hybrid DFT (HSE06) predicts that interstitial H in zinc-blende GaSb [F-43m] (with the pure elements as reservoirs) (remark: an unsure finite-size correction; not checked against measurements) has a formation energy with the Fermi level at midgap of 1.47 eV, a stable charge state q at midgap EF of 1 e, a formation energy (charge +1, Fermi level at VBM) of 1.03 eV and a formation energy (charge -1, Fermi level at VBM) of 1.92 eV.